DFT results

r2SCAN+rVV10 with HSE06 band edges run on InMgCuTe3 in #8, missing Mg atom (VMg) (remark: further charges may be stable) finished: unpaired electrons (charge -1) = 1, unpaired electrons (charge -2) = 0.00
r2SCAN with HSE06 band edges run on AlGeP in #156, O-on-P substitution (OP), 1c site (2/3, 1/3, 0.41) finished: unpaired electrons (charge 0) = 1, unpaired electrons (charge -1) = 0.00
r2SCAN with HSE06 band edges run on Hg2SrO2Cl2 in #14, La-on-Hg substitution (LaHg), Wyck. 4e, frac. coords [0.4, 0.67, 0.37] (remark: further charges may be stable) finished: unpaired electrons (charge +1) = 0.00, unpaired electrons (charge 0) = 1
r2SCAN with HSE06 band edges run on GaZn2PN4 in #82, N-on-Zn antisite defect (NZn), on the 2a site, fractional coordinates 0, 0, 0 (remark: further charges may be stable) finished: unpaired electrons (charge +1) = 0.00, unpaired electrons (charge 0) = 1, unpaired electrons (charge -1) = 0.00, unpaired electrons (charge -2) = 1